Formula, Symmetry, Case, Functional, Remark, Result
a-In–Ga–Zn–O with cation ratio In:Ga:Zn = 1:3:2, -, "O atom (bonded to 1 In and 2 Ga; 3.21 Å from the defect) at an O vacancy (charge 0; the missing O was bonded to 1 In and 2 Ga; nearest metals Ga at 1.5 Å, Ga at 1.6 Å, In at 2.7 Å, Zn at 3.3 Å and In at 3.5 Å)", LAK on r2SCAN geometries, such values missed their lab check; a learned potential made the glass, quadrupole coupling C_Q of ¹⁷O 5.53 MHz
amorphous Ga-Zn oxide (Ga:Zn = 1:1), -, "H atom (neighbours Zn at 1.70 Å (which has 3 O), Ga at 1.82 Å (4 O), Zn at 2.09 Å (3 O); nearest O at 2.44 and 2.45 Å) at an O vacancy holding two H (charge 0; as two H on metals; the missing O was bonded to 2 Ga and 1 Zn; nearest metals Ga at 1.8 Å, Zn at 1.9 Å, Ga at 2.2 Å, Zn at 3.2 Å and Ga at 3.2 Å)", LAK on r2SCAN geometries, "such values missed their lab check, which had only other elements; a learned potential made the glass", quadrupole coupling C_Q of ²H -0.044 MHz; field-gradient asymmetry η 0.54
InGaZnO₄ in the amorphous phase, -, "In atom (bonded to 5 O at 2.01 to 2.18 Å), quenched structure 1, no defects", LAK on r2SCAN geometries, "such values missed their lab check, which had only other elements; a learned potential made the glass", quadrupole coupling C_Q of ¹¹⁵In -186 MHz
an isolated pair of neutral Cd and Au atoms, -, "lowest electronic state found, classical scattering by the repulsive part of the potential, by centre-of-mass energy", scalar-relativistic ωB97M-V, not checked against measurements, momentum-transfer cross section (at 100 eV) 5.75 Å²; momentum-transfer cross section (at 300 eV) 3.74 Å²; momentum-transfer cross section (at 1000 eV) 2.14 Å²; momentum-transfer cross section (at 3000 eV) 1.21 Å²
arsenic–mercury neutral-atom pair in isolation, -, "lowest state found, positive when the dipole vector (− to +) points toward Hg", scalar-relativistic r2SCAN, -, dipole moment (0.35 Å apart) -2.60 D; dipole moment (0.4 Å apart) -3.11 D; dipole moment (0.45 Å apart) -2.05 D; dipole moment (0.5 Å apart) 0.68 D; dipole moment (0.6 Å apart) 2.93 D; dipole moment (0.7 Å apart) 3.64 D
CHF₃ on an isolated monolayer of MoS₂, -, "intact molecule, surface coverage 0.72 nm^-2", r2SCAN+rVV10, not checked against measurements, adsorption energy (negative if bound) -0.19 eV
"wurtzite ZnO alloyed with Na and Y at 4.17% and 4.17% of the cation sites, respectively", -, "fully relaxed, single Zn₄₄Na₂Y₂O₄₈ SQS", PBEsol, the same calculation in r2SCAN+rVV10 missed its lab check, optical permittivity perpendicular to c 4.92; optical permittivity along c 4.99
diamond cubic silicon, "Fd3̄m, No. 227", "substitutional C impurity, minimum-energy configuration at every charge state", HSE06, -, isotropic principal value of the elastic dipole (positive if it expands the crystal) (charge 0) -15.7 eV
polar orthorhombic (Pca21) ZrO2 with Sc on 6.25% of the cation sites and compensating vacancies on 1.56% of the O sites, -, "(001) film at +1% biaxial strain, one quasi-random Zr30Sc2O63 cell", LDA, not checked against measurements, lattice constant a 5.253 Å; lattice constant b 5.065 Å; lattice constant c 5.007 Å
the aqueous cleavage of the Si-C bond of SiF3-CH3 (a cluster model of a low-k organosilicate) by F⁻, -, "2 further explicit waters, etchant at 1 mol/L, an alternative to the lowest path found, associative path", ωB97M-V/C-PCM//B3LYP-D4, "this method missed its lab check; rough, as a constrained structure stands in for a saddle", Gibbs energy barrier at 25 °C (largest rise from the reactants or any minimum reached first) 128.0 kJ/mol
rutile stannic oxide, -, Ir dopant on a Sn site, r²SCAN, the spin is unsure, "local moment on the Ir atom (charge 0, in its PAW sphere) 0.69 μB"
gas-phase electron-impact dissociative ionization Ni(CO)(PH₃) + e⁻ → PH₃⁺ + Ni(CO) + 2e⁻, -, -, PBE0-D3(BJ)//ωB97X-D3(BJ), not checked against measurements, thermochemical threshold energy at 0 K 11.28 eV